monoclinic ZrO2 (space group P21/c), Sc on Zr's site, net spin 2 μB at charge +1 and 1 μB at charge 0, in a metastable form at charge 0 by HSE06 + one-dimensional multiphonon theory (remark: the same atoms are lower as another defect; the host also self-traps holes; from an extrapolated curve; such values missed their lab check badly, and real capture can be far faster) -> hole capture cross section by direct multiphonon emission at 300 K for the defect in charge state 0 2.7e-16 cm², hole capture cross section by direct multiphonon emission at 150 K for the defect in charge state 0 9.7e-17 cm², hole capture cross section by direct multiphonon emission at 450 K for the defect in charge state 0 4.6e-16 cm², nonradiative hole capture coefficient at 300 K, direct multiphonon emission, for a centre initially in charge state 0 1.7e-09 cm³/s, local Arrhenius activation energy of the cross-section for capturing a hole at charge 0, near 300 K 0.04 eV
wurtzite ZnO (space group P63mc), In on Zn's site next to a vacancy of Zn, net spin 2 μB at charge +1 and 1 μB at charge 0 by r2SCAN + one-dimensional multiphonon theory with HSE06 coupling (remark: one charge would lose its carrier to a band; depends on the cell's size; such values missed their lab check badly, and real capture can be far faster) -> hole capture cross section by direct multiphonon emission at 300 K for the defect in charge state 0 2.5e-17 cm²
baddeleyite-type hafnium oxide, complex formed by Hf-site Ca and an O vacancy, 3-fold Hf-coordinated O site, mean distance 2.08 Å, total magnetic moment 1 μB for q = +1 and 0 μB for q = 0 by r2SCAN + one-dimensional multiphonon theory with HSE06 coupling (remark: one charge is never the lowest (negative U); one charge would lose its carrier to a band; the host also self-traps holes; from an extrapolated curve; such values missed their lab check badly, and real capture can be far faster) -> hole capture cross section by direct multiphonon emission at 300 K for the defect in charge state 0 1.1e-17 cm²
hexagonal gallium nitride, complex formed by Ga-site Be and a Ga vacancy, net magnetization 3 μB (q = -1), 2 μB (q = -2), metastable geometry for q = -2 by r2SCAN + one-dimensional multiphonon theory with HSE06 coupling (remark: the spin is unsure; from an extrapolated curve; other routes probably dominate; such values missed their lab check badly, and real capture can be far faster) -> hole capture cross section by direct multiphonon emission at 300 K for the defect in charge state -2 4.7e-18 cm²
bixbyite indium oxide, O-site Se, spin-polarized, total moment 0 μB at charge state +2 and 1 μB at charge state +1 by HSE06 + one-dimensional multiphonon theory (remark: one charge is never the lowest (negative U); from an extrapolated curve; other routes probably dominate; such values missed their lab check badly, and real capture can be far faster) -> direct multiphonon electron capture cross-section at 300 K, charge state +2 4e-19 cm², direct multiphonon electron capture cross-section at 150 K, charge state +2 9.5e-21 cm², direct multiphonon electron capture cross-section at 450 K, charge state +2 1.8e-18 cm², electron trapping coefficient at 300 K via direct multiphonon emission, trap charge state +2 prior to capture 1e-11 cm³/s, activation energy of the electron capture cross-section near 300 K, charge state +2 0.12 eV
zinc-blende GaAs (space group F-43m), Bi on Ga's site, net spin 1 μB at charge +1 and 0 μB at charge 0 by r2SCAN + one-dimensional multiphonon theory with HSE06 coupling (remark: other routes probably dominate; such values missed their lab check badly, and real capture can be far faster) -> direct multiphonon electron capture cross-section at 300 K, charge state +1 4.8e-17 cm²
4H-silicon carbide, complex formed by Si-site vanadium and H at an interstitial site, Si_k site, net magnetic moment 1 μB when the charge is +1 and 2 μB when it is 0 by HISS + one-dimensional multiphonon theory with HSE06 coupling (remark: from an extrapolated curve; such values missed their lab check badly, and real capture can be far faster) -> hole capture cross section by direct multiphonon emission at 300 K for the defect in charge state 0 1.2e-19 cm²
wurtzite AlN (space group P63mc), Ti on Al's site next to interstitial H, net spin 0 μB at charge +2 and 1 μB at charge +1, in a metastable form at charge +2 by HSE06 + one-dimensional multiphonon theory (remark: one charge is never the lowest (negative U); the pair isn't bound at some charges; such values missed their lab check badly, and real capture can be far faster) -> hole capture cross section by direct multiphonon emission at 300 K for the defect in charge state +1 4.1e-24 cm², hole capture cross section by direct multiphonon emission at 450 K for the defect in charge state +1 3.7e-23 cm², nonradiative hole capture coefficient at 300 K, direct multiphonon emission, for a centre initially in charge state +1 3.8e-17 cm³/s, local Arrhenius activation energy of the cross-section for capturing a hole at charge +1, near 300 K 0.13 eV
HfZrO4 (space group Pc), Sc on Hf's site next to a vacancy of O, on the O site with 2 Hf + 2 Zr neighbours at a mean 2.19 Å, net spin 1 μB at charge 0 and 0 μB at charge -1, in a metastable form at charge 0 by HISS + one-dimensional multiphonon theory with HSE06 coupling (remark: such values missed their lab check badly, and real capture can be far faster) -> direct multiphonon electron capture cross-section at 300 K, charge state 0 1.3e-17 cm²
β-gallium oxide (space group C2/m), complex formed by O-site C and an O vacancy, at O sites with 3 Ga neighbors (average 1.91 Å) and 4 Ga neighbors (average 2.01 Å), spin moment 1 μB in the +1 charge state and 0 μB in the 0 charge state, with the 0 charge state in a metastable structure by HSE06 + one-dimensional multiphonon theory (remark: one charge is never the lowest (negative U); the host also self-traps holes; such values missed their lab check badly, and real capture can be far faster) -> hole capture cross section by direct multiphonon emission at 300 K for the defect in charge state 0 8e-24 cm², hole capture cross section by direct multiphonon emission at 450 K for the defect in charge state 0 3.6e-22 cm², nonradiative hole capture coefficient at 300 K, direct multiphonon emission, for a centre initially in charge state 0 4.8e-17 cm³/s, local Arrhenius activation energy of the cross-section for capturing a hole at charge 0, near 300 K 0.23 eV
ZB indium phosphide, In-site As, spin-polarized, total moment 1 μB at charge state +1 and 0 μB at charge state 0 by HSE06 + one-dimensional multiphonon theory (remark: such values missed their lab check badly, and real capture can be far faster) -> direct multiphonon electron capture cross-section at 300 K, charge state +1 2.8e-14 cm², direct multiphonon electron capture cross-section at 150 K, charge state +1 1.7e-14 cm², direct multiphonon electron capture cross-section at 450 K, charge state +1 3.7e-14 cm², electron trapping coefficient at 300 K via direct multiphonon emission, trap charge state +1 prior to capture 1.2e-06 cm³/s, activation energy of the electron capture cross-section near 300 K, charge state +1 0.02 eV
α-alumina (space group R-3c), O-site F, spin-polarized, total moment 0 μB at charge state +1 and 1 μB at charge state 0 by HISS + one-dimensional multiphonon theory with HSE06 coupling (remark: one charge is never the lowest (negative U); from an extrapolated curve; other routes probably dominate; such values missed their lab check badly, and real capture can be far faster) -> direct multiphonon electron capture cross-section at 300 K, charge state +1 5.7e-18 cm²
InGaZnO4 (space group P2/m), Hf on In's site next to a vacancy of Ga, with its cations ordered, on the In site with 6 O neighbours at a mean 2.19 Å, net spin 2 μB at charge 0 and 1 μB at charge -1 by HSE06 + one-dimensional multiphonon theory (remark: one charge is never the lowest (negative U); from an extrapolated curve; near or past the s-wave limit, so it only shows fast capture; depends on where the coupling is taken; such values missed their lab check badly, and real capture can be far faster) -> hole capture cross section by direct multiphonon emission at 300 K for the defect in charge state -1 1.2e-13 cm², hole capture cross section by direct multiphonon emission at 150 K for the defect in charge state -1 2e-13 cm², hole capture cross section by direct multiphonon emission at 450 K for the defect in charge state -1 9.3e-14 cm², nonradiative hole capture coefficient at 300 K, direct multiphonon emission, for a centre initially in charge state -1 9.8e-07 cm³/s, local Arrhenius activation energy of the cross-section for capturing a hole at charge -1, near 300 K -0.02 eV
beta-Si3N4 (space group P63/m), Mg on Si's site next to Ti on Si's site, net spin 1 μB at charge -1 and 0 μB at charge -2 by HSE06 + one-dimensional multiphonon theory (remark: from an extrapolated curve; near or past the s-wave limit, so it only shows fast capture; such values missed their lab check badly, and real capture can be far faster) -> hole capture cross section by direct multiphonon emission at 300 K for the defect in charge state -2 8.6e-14 cm², hole capture cross section by direct multiphonon emission at 150 K for the defect in charge state -2 1.6e-13 cm², hole capture cross section by direct multiphonon emission at 450 K for the defect in charge state -2 6.7e-14 cm², nonradiative hole capture coefficient at 300 K, direct multiphonon emission, for a centre initially in charge state -2 1e-06 cm³/s, local Arrhenius activation energy of the cross-section for capturing a hole at charge -2, near 300 K -0.02 eV
diamond cubic silicon (space group Fd-3m), complex formed by substitutional Bi and substitutional S, spin-polarized, total moment 0 μB at charge state +1 and 1 μB at charge state 0 by HISS + one-dimensional multiphonon theory with HSE06 coupling (remark: it has rearranged away from the named sites; from an extrapolated curve; other routes probably dominate; such values missed their lab check badly, and real capture can be far faster) -> direct multiphonon electron capture cross-section at 300 K, charge state +1 2.2e-14 cm²
rutile germanium dioxide (space group P4_2/mnm), Ge-site Pt, spin-polarized, total moment 1 μB at charge state +1 and 0 μB at charge state 0 by r2SCAN + one-dimensional multiphonon theory with HSE06 coupling (remark: from an extrapolated curve; such values missed their lab check badly, and real capture can be far faster) -> hole capture cross section by direct multiphonon emission at 300 K for the defect in charge state 0 1.3e-16 cm²